Simulation summary

formula	symmetry	functional	bulk modulus [GPa]
BaIrO5	P-1	DFT-r2SCAN	63
Mg4Ag2In5	P2/m	DFT-r2SCAN	54
VNi2Al3	P4/mmm	DFT-r2SCAN	145
BaRhZnGa2	P4/mmm	DFT-r2SCAN	74